Computed values

- monoclinic Li3AuH4O4 (Cm, No. 8), 2D sheet, number of layers: 2: PBE0@PBE calculated energy band gap 1.87 eV